Simulation summary

1. monoclinic HfO2 in #14, substitutional silicon on the hafnium site paired with substitutional magnesium on the hafnium site, charge -1, spin 1/2, about C1 symmetry, nucleus: O with 1 Si at 1.72 Å and 1 Hf at 2.20 Å, with the most spin: r2SCAN on HSE06 geometries (remark: this charge is never the stable one; in a test radical the isotropic part was over 25% off the all-electron value) Fermi contact hyperfine coupling a_iso of ¹⁷O -93.6 MHz, uniaxial hyperfine constant b of the oxygen-17 nucleus (A∥ = a + 2b) -84.0 MHz
2. α-Al2O3 in R-3c, Cl on O's site next to Ge on Al's site, charge +1, spin 1/2, about C1 symmetry, nucleus: O with 3 Al at 1.86 to 1.97 Å and 1 Ge at 2.21 Å, 2.21 Å from the atom with the most spin: r2SCAN on HSE06 geometries (remark: this charge is never the stable one; in a test radical the isotropic part was over 25% off the all-electron value) Fermi contact hyperfine coupling a_iso of ¹⁷O -35.6 MHz, uniaxial hyperfine constant b of the oxygen-17 nucleus (A∥ = a + 2b) -8.47 MHz
3. HfZrO4 in Pc, W on Hf's site, polar orthorhombic phase, Hf and Zr in alternate (001) planes, charge -2, spin 1, about C1 symmetry, nucleus: O with 2 Zr at 2.12 to 2.24 Å, 1 W at 2.18 Å and 1 Hf at 2.24 Å, 2.18 Å from the atom with the most spin: hybrid DFT (HSE06) (remark: this charge is never the stable one) Fermi contact hyperfine coupling a_iso of ¹⁷O -4.12 MHz, uniaxial hyperfine constant b of the oxygen-17 nucleus (A∥ = a + 2b) 2.30 MHz, integrated spin magnetization in the atom's Voronoi volume 0.076 electrons, atomic s spin population ρs (PAW sphere) 0.001 electrons, p-orbital spin population in the atom's PAW sphere 0.020 electrons
4. tetragonal GeO2, substitutional technetium on the germanium site, charge +2, spin 1/2, about D2h symmetry, nucleus: O with 3 Ge at 1.89 to 1.90 Å, 3.44 Å from the atom with the most spin, mean of 4 alike: PBEsol on HSE06 geometries Fermi contact hyperfine coupling a_iso of ¹⁷O -6.29 MHz, uniaxial hyperfine constant b of the oxygen-17 nucleus (A∥ = a + 2b) -2.41 MHz, oxygen-17 quadrupole coupling constant (QCC) 8.03 MHz, integrated spin magnetization in the atom's Voronoi volume 0.013 electrons
5. m-ZrO2, substitutional niobium on the zirconium site paired with substitutional fluorine on the oxygen site, charge 0, spin 1, on the O site with 3 Zr at a mean 2.09 Å, about C1 symmetry, nucleus: O with 2 Zr at 2.04 to 2.07 Å and 1 Nb at 2.13 Å, 2.13 Å from the atom with the most spin: hybrid DFT (HSE06) Fermi contact hyperfine coupling a_iso of ¹⁷O 1.11 MHz, uniaxial hyperfine constant b of the oxygen-17 nucleus (A∥ = a + 2b) -1.09 MHz, oxygen-17 quadrupole coupling constant (QCC) 0.74 MHz, EFG asymmetry parameter η 0.49, integrated spin magnetization in the atom's Voronoi volume 0.036 electrons, p-orbital spin population in the atom's PAW sphere 0.002 electrons
6. β-Ga2O3, substitutional tin on the gallium site paired with substitutional iron on the gallium site, charge +1, spin 5/2, on the Ga site with 6 O at a mean 2.00 Å and the Ga site with 6 O at a mean 2.00 Å, about C1 symmetry, nucleus: O with 2 Ga at 1.89 to 2.13 Å, 1 Sn at 2.09 Å and 1 Fe at 2.10 Å, 2.1 Å from the atom with the most spin: hybrid DFT (HSE06) Fermi contact hyperfine coupling a_iso of ¹⁷O -9.06 MHz, uniaxial hyperfine constant b of the oxygen-17 nucleus (A∥ = a + 2b) -2.64 MHz, oxygen-17 quadrupole coupling constant (QCC) -2.59 MHz, EFG asymmetry parameter η 0.69, integrated spin magnetization in the atom's Voronoi volume 0.070 electrons, atomic s spin population ρs (PAW sphere) 0.005 electrons